Formula	Symmetry	Case	Method	Remark	Result
(100)-oriented Mn3Zn2Ga2 surface	C2/m	13.4 Å thin film	hybrid DFT (HSE06)	doubtful	work function 4.02 eV
MgSc5CuNi5	Cm	-	PET-OMat-S (machine-learned potential)	-	energy of formation -0.42 eV per atom
Ta2NbW2Mo4	C2/m	-	DFT-PBEsol	-	volume 16.1 Å³ per atom
Ba3Sr3La2In8	I4/mmm	-	HSEsol	-	volume 33.5 Å³ per atom
(110)-oriented Heusler Ni2CuSb surface	-	8.3 Å thin film	DFT (r2SCAN)	-	computed band gap 0.00 eV
Cs2TeCl4I2	I4/mmm	-	hybrid DFT (HSE06)	-	computed band gap 2.31 eV
Sc6Sn2O	-	(0001) film, about 10 Å thick (on the ordered crystal's own axes), with Y for the outermost Sc	DFT-PBEsol	-	density of states within about 0.2 eV of the Fermi level 1.302 states/eV per atom
InAl5As2Sb4	P3m1	Sn substituting for Sb (site 3 of 4), 1 in 12	PET-OMAD-S+D3(BJ) (machine-learned potential)	-	substitution energy 1.03 eV
(010)-oriented Sr2GaSbP surface	P2_1/m	8.8 Å thin film	r2SCAN-L	doubtful: it includes the strain energy of another functional's geometry	surface energy 0.50 J/m²
LaIr2Al2	P4/nmm	-	r2SCAN+D3(BJ)	-	computed band gap 0.00 eV
(11-20)-oriented SrZnGa surface	P6_3/mmc	9.1 Å thin film	DFT (r2SCAN)	-	mean distance to the nearest neighbour 2.750 Å; distance between the film's outermost nuclei 6.700 Å; shortest distance between two atoms 2.457 Å
Bi2SSe2	-	neutral Se vacancy (VSe) (6-fold site) in a sheet, 35 atoms per supercell	DFT (r2SCAN)	doubtful	ionization potential 5.79 eV
CoPd	P3m1	substitutional Zn impurity at the Co site (ZnCo) (site 1 of 6), dopant: Zn, 5.56%	DFT-PBEsol	-	density of states within about 0.4 eV of the Fermi level 1.065 states/eV per atom; spin polarisation near the Fermi level -49.85 %; net spin moment of the cell 35.19 μB; largest spin moment on one atom 1.887 μB
Zr2ZnIn	-	thin (100)-oriented layer, ~11 Å thick ({110} of the parent tetragonal lattice), outermost In replaced by Ga	HSE03	-	work function 3.75 eV
Zr6RhSn	Pm-3	substitutional Pt impurity at the Rh site (PtRh), sublattice concentration 1/4	DFT (r2SCAN)	-	substitution energy -1.17 eV
UIr3	Pm-3m	(111) surface, 11.6 Å film	hybrid DFT (HSE06)	doubtful: it includes the strain energy of another functional's geometry	surface energy 2.34 J/m²